Simulation summary

Task: estimate the HSE06 on r²SCAN geometries result for an H atom (neighbours In at 1.90 Å (which has 5 O), Zn at 2.12 Å (4 O), Ga at 2.14 Å (4 O); nearest O at 2.50 and 2.52 Å) at interstitial H (charge -1; as H on metal; nearest metals In at 1.9 Å, Zn at 2.1 Å, Ga at 2.1 Å, Zn at 2.3 Å and In at 3.1 Å) in amorphous form of InGaZnO$_{4}$ (remark: such values missed their lab check, which had only other elements; a learned potential made the glass; usually not the lowest form at this charge).
Answer: electric quadrupole coupling constant C_Q of the ²H nucleus 0.036 MHz and η (EFG) 0.31